| Compound | Space group | System | Functional | Remark | Conduction-band effective mass [mₑ] |
|---|---|---|---|---|---|
| GeAsSe | Pnna, no. 52 | 2D sheet, 1 layer | PBE+D3(BJ) | - | 0.58 |
| ordered InAl$_{0.5}$Ga$_{0.5}$O$_{3}$ | Cm, no. 8 | - | GGA-PBE | - | 0.24 |
| BiSb$_{3}$Se$_{2}$Te$_{4}$ | Pm, no. 6 | - | PBE+D3(BJ) | doubtful: the gap is so narrow that the bands may be inverted | 0.20 |
| aluminum selenide AlSe | C2/m, no. 12 | - | r²SCAN+D4 | - | 0.45 |
| chalcopyrite MgGeP$_{2}$ | - | - | GGA-PBE | doubtful | 0.42 |
| BN | P$\bar{6}$m2, no. 187 | - | non-SCC DFTB+LJ (tight binding) | doubtful | 0.80 |
| HfSnGeSi$_{3}$N$_{8}$ | Pm, no. 6 | - | vdW-DF | - | 0.39 |
| SnSi$_{2}$Ge$_{3}$ | Imm2, no. 44 | - | GGA-PBE | doubtful: the gap is so narrow that the bands may be inverted | 0.26 |
| ordered Sn$_{0.25}$Si$_{0.25}$Ge$_{0.5}$O$_{2}$ | C2, no. 5 | - | GGA-PBEsol | - | 0.53 |
| ordered ZnSn$_{0.25}$Ge$_{0.25}$Si$_{0.5}$N$_{2}$ | P1, no. 1 | - | PW91 | - | 0.22 |
| aluminum indium oxide AlInO$_{3}$ | R3c, no. 161 | - | mBJ | - | 0.37 |
| MoSeTe | Cm, no. 8 | - | rev-vdW-DF2 | doubtful | 0.58 |
| KNaPdH4 | I-4m2 | - | GGA-PBE | - | 0.62 |
| ordered W$_{0.5}$Mo$_{0.5}$Te$_{2}$ | Cm, no. 8 | - | GLLB-SC | doubtful | 0.45 |
| CrSiTe$_{3}$ | R$\bar{3}$, no. 148 | - | r²SCAN+rVV10 | doubtful: the result may have an error that comes from the set-up or the analysis | 0.37 |
| ordered MoSe$_{0.25}$S$_{0.75}$Te | - | 2D sheet | DFT-LDA | - | 0.78 |